First-principles data

the product complex of the gas-phase reaction WF6 + Si(OH)(OSiH3)3 → W(OSi(OSiH3)3)F5 + HF, singlet; second reactant: a molecular model of a lone silanol; surface modeled: silica / PW6B95-D3(BJ)//ωB97X-D3(BJ) (remark: not checked against measurements) / H(298 K) − ΣH(free reactants, 298 K): -51.0 kJ/mol